Task: estimate the r²SCAN result for Cs2SnF6 (P-3m1).
Answer: formation energy -3.02 eV/atom